Simulation summary

gas-phase conversion of Rh(NH2)F5 to Rh(NH2)2F4 via protonolysis by NH3 with release of HF
functional: ωB97X-D3(BJ)
separation between the H and N atoms of the second reactant's reacting bond: 1.01 angstrom
MBO of the reacting H–N bond in reactant 2: 1.00